DFT results

Ta3NbV2N6 [P321], +1.6% biaxial strain in the (0001) plane, other dimensions held; PBEsol; E_strained − E_unstrained: 12.08 meV/atom; average in-plane stress (tensile positive): 11.33 GPa